At the optB86b-vdW level, tetradymite-type Bi₂Te₂Se shows a volume per atom of 32.6 Å^3/atom.
According to HSEsol, Ti₅Au [P4/mmm] has a volume per atom of 16.7 Å^3/atom.
At the OFR2 level, Pd6Si [P4/mmm] (at 2 GPa) shows a volume per atom of 14.7 Å^3/atom.
At the PET-MAD-S 1.6 (machine-learned potential) level, LaYSn₂Sb₂O₁₂ [P31m] ((0001) in-plane biaxial strain of +1.5%) shows a volume per atom of 14.0 Å^3/atom.
At the PBEsol level, HfSi₅N₈ [I4̄] ((001) in-plane biaxial strain of +1%) shows a volume per atom of 10.6 Å^3/atom.
At the r2SCAN level, RuIrNi3Al5 [P-1] (P-1 order with 67% unlike pairs) shows a volume per atom of 13.5 Å^3/atom.
According to CHGNet 0.3.0 (machine-learned potential), Mg5PdIn2 [I4/mmm] has a volume per atom of 20.5 Å^3/atom.
At the LDA level, RuPt [P4/mmm] shows a volume per atom of 13.8 Å^3/atom.
According to r2SCAN, Rh₈Fe [I4/mmm] (external pressure of 4 GPa) has a volume per atom of 13.4 Å^3/atom.
According to r2SCAN, MgIn₂SeSTe₂ [P1] (ordering with P1 symmetry, 50% of pairs unlike) has a volume per atom of 31.7 Å^3/atom.
According to r2SCAN, Sr3In3Ge2TaO14 [P321] has a volume per atom of 14.9 Å^3/atom.
According to MACE-MPA-0 (machine-learned potential), NbRuFeIn [F4̄3m] ((001) in-plane biaxial strain of +1.5%) has a volume per atom of 15.9 Å^3/atom.
According to r2SCAN, TaW₂CN₂ [P3m1] has a volume per atom of 10.6 Å^3/atom.
At the PBEsol level, VNbCN [C2/m] (external pressure of 12 GPa) shows a volume per atom of 9.5 Å^3/atom.
According to r2SCAN, Y4CoNi3Ga8 [Cm] has a volume per atom of 17.2 Å^3/atom.
According to PBEsol, Ba3Au2Zn2P4 [P-3m1] (-2% biaxial strain in the (0001) plane) has a volume per atom of 23.2 Å^3/atom.
According to HSE06, ordered Mg₀.₂Cd₀.₆Zn₀.₂S₀.₆Se₀.₄ [Cm] (ordering with Cm symmetry, 42% of pairs unlike) has a volume per atom of 25.0 Å^3/atom.
At the SCAN level, ScB3N4 [P-43m] shows a volume per atom of 7.8 Å^3/atom.
According to PBEsol, TaTiCo₂ [P4/mmm] (-3% axial strain in the [001] direction) has a volume per atom of 13.2 Å^3/atom.
According to WC, K₂LiAs [Cmcm] has a volume per atom of 30.0 Å^3/atom.
At the r2SCAN level, Lu₂Ni₃MnGe₄ [P4̄m2] (remark: doubtful) shows a volume per atom of 15.8 Å^3/atom.
According to MACE-MPA-0 (machine-learned potential), Ga₂BN₃ [Imm2] (external pressure of 10 GPa) has a volume per atom of 9.0 Å^3/atom.
According to r2SCAN, CuHg2AlTe4 [Pmn21] (-2% uniaxial strain along [100]) has a volume per atom of 30.9 Å^3/atom.
According to MACE-MPA-0 (machine-learned potential), Y3N2 [R-3m] has a volume per atom of 18.7 Å^3/atom.